According to DFT-HSE06, a Si dangling bond (backed by two O and one Si) with added SH near the interface of SiO2 on Si0.75Ge0.25(110) strained to Si (1.4 Å into the amorphous SiO2 from interface 1) (remark: one site in one model; shallow levels aren't counted; a lower structure may be missing; its depth differs with its charge) has a lowest-energy charge state over the entire Si$_{0.75}$Ge$_{0.25}$ bandgap of 0.00 e.